DFT results

We ran PBE0-D3(BJ) on the gas-phase reaction Se(NMe2)2 → Se(NMe2) + NMe2 (remark: not checked against measurements) and found that its bond dissociation energy at 298 K (as an enthalpy) is 170.1 kJ/mol and its molar reaction entropy Δ_rS_m at 298 K and 1 bar is 205 J/(mol K).